formula  space group  system  method  remark  me* [mₑ]
Cs2CdPbBr6  Fm-3m  +1% (001) biaxial strain  GGA-PBEsol  -  0.26
CsRbMnHgF6  P42/mmc  -  PBE+U  -  0.52
BaMgTe2O7  Ama2  uniaxial strain ε = -3% along [100]  r²SCAN  -  1.00
ferroelectric LiNbO3  R3c  at 3 GPa  DFT-LDA  doubtful  1.06
BaSrTi2O6  Amm2  -1% (010) biaxial strain  rev-vdW-DF2  -  0.60
MgZn2O3  Cmc21  +1.5% (001) biaxial strain  PBE+D3(BJ)  -  0.23
α-CsSnBr3  -  +0.5% (110) biaxial strain  r²SCAN  doubtful: the result may have an error that comes from the set-up or the analysis  0.14
natrite (Na2CO3)  -  +3% (001) biaxial strain  mBJ  doubtful  4.09
Sc2Ti2O7  C2/m  +1.5% uniaxial strain along [100], other dimensions held  r²SCAN  -  3.15
Ga2AlN3  Immm  -1% uniaxial strain along [001]  optB88-vdW  -  0.29
InAl5P6  Pmm2  constrained to the InAl5As6 lattice  GGA-PBEsol  doubtful  0.37
LaLuAl2O6  I-42m  -  r²SCAN  -  0.69